rev-vdW-DF2 gives the MoSi2(112) surface reaction (CH3)3CN* → CH3C(CH2)(CH3)N* + H* (tetragonal structure, Si-terminated slab, 16.9 at./nm² of preadsorbed Si) (A = 1.24 nm²) (remark: this method missed its lab check on clean surfaces' barriers; the layer has a lower arrangement that the search missed; the surface itself rearranges; counts from the reactant's rearranged layer) an energy of the transition state less that on the clean surface, both relative to the gas of -0.07 eV.

scalar-relativistic r²SCAN predicts that the K + Hf system (two neutral atoms in free space) (in the lowest electronic state located) has an energy of the next electron configuration found above the lowest (0.4 Å apart) of 0.09 eV, an energy of the next electron configuration found above the lowest (0.45 Å apart) of 0.19 eV, an energy of the next electron configuration found above the lowest (0.5 Å apart) of 0.08 eV, an energy of the next electron configuration found above the lowest (0.6 Å apart) of 0.37 eV, an energy of the next electron configuration found above the lowest (0.7 Å apart) of 0.53 eV and an energy of the next electron configuration found above the lowest (0.8 Å apart) of 0.01 eV.